Computed values

We ran r²SCAN+rVV10 on a BaTiO3(001) thin-film capacitor (polar tetragonal P4mm phase) with VN(001) electrodes at zero bias (short circuit) (16 cation planes thick, ending in TiO2 below and BaO above, rock-salt VN strained to fit the film, abrupt single-domain model, polarized away from the top interface, at the interface that the polarization points toward) (remark: not checked against measurements) and found that its areal density of contacts from the film's Ti to the electrode's V is 25.4 per nm², its shortest length of contacts from the film's Ti to the electrode's V is 2.74 Å, its mean length of contacts from the film's Ti to the electrode's V is 2.79 Å, its areal density of contacts from the film's Ba to the electrode's V is 12.7 per nm², its shortest length of contacts from the film's Ba to the electrode's V is 4.37 Å and its mean length of contacts from the film's Ba to the electrode's V is 4.37 Å.